Q: What does DFT (r2SCAN) give for FeSi2Y (Cmcm, No. 63)?
A: The magnetic moment is 0.0 μB/atom.

Task: estimate the r2SCAN+rVV10 result for InO3Sb (R-3, No. 148).
Answer: density 5.91 g/cm³, energy above competing phases 46 meV/atom and cohesive energy 4.43 eV/atom

Q: What does DFT (r2SCAN) give for AlTi2V (Cmcm, No. 63)?
A: The volume is 16 Å³/atom.

Task: estimate the DFT (r2SCAN) result for AgAlMn2 (Fm-3m, No. 225).
Answer: formation energy 0.0 eV/atom